Computed values

Within DFT (PBEsol), a (110) surface slab of YMnAu$_4$ (about 8 Å thick, with Cu for the outermost Au) (remark: doubtful) is found to have an electronic DOS in a window of about ±0.2 eV centered on the Fermi energy of 0.588 states/eV per atom and an electron spin polarization in an energy window around E$_F$ of -8.31 %.

the (001) La$_2$YNi surface (space group Pnma) (9.4 Å film) was studied in HSE06 hybrid DFT, where its theoretical band gap E$_g$ equals 0.00 eV.

Within r2SCAN meta-GGA, Ga incorporated on the Hg sublattice in Hg$_3$AsS$_4$Br (space group P6$_3$mc) (1 in 12) (remark: doubtful) is found to have a ΔE$_{sub}$ of -0.17 eV.

Within r2SCAN+rVV10, In incorporated on the Zn sublattice (next to 3 Hf, 8 Ni and 3 Zn) in HfNi$_3$Zn$_2$ (space group P$\bar{3}$m1) (1 in 12) is found to have an electronic DOS in a window of about ±0.4 eV centered on the Fermi energy of 0.568 states/eV per atom.